DFT results

With r2SCAN+rVV10, we obtain for the cobalt manganese selenide CoMnSe3 (No. 29) a maximum atomic magnetic moment μ_max of 3.68 Bohr magnetons, a saturation magnetic polarisation Js of 0.52 T, an absolute value of the spin polarization at EF of 99 % and an energy of the lowest non-ferromagnetic order relative to the ferromagnetic state of 27 meV per magnetic atom.
With optB86b-vdW, we obtain for Cu3Te4Cl4 (No. 64) (remark: the magnetic order is undecided) a maximum atomic magnetic moment μ_max of 0.44 Bohr magnetons, a saturation magnetic polarisation Js of 0.04 T and an energy of the lowest non-ferromagnetic order relative to the ferromagnetic state of -2 meV per magnetic atom.
Calculations on HfV2Co (R-3m) with r2SCAN (remark: the magnetic order is undecided) yield a maximum atomic magnetic moment μ_max of 1.40 Bohr magnetons, a saturation magnetic polarisation Js of 0.13 T, an absolute value of the spin polarization at EF of 11 % and an energy of the lowest non-ferromagnetic order relative to the ferromagnetic state of -10 meV per magnetic atom.
With r2SCAN, we obtain for the manganese chromium vanadium telluride MnCr6VTe12 (No. 149) a maximum atomic magnetic moment μ_max of 4.23 Bohr magnetons, a saturation magnetic polarisation Js of 0.54 T, an absolute value of the spin polarization at EF of 68 % and an energy of the lowest non-ferromagnetic order relative to the ferromagnetic state of 15 meV per magnetic atom.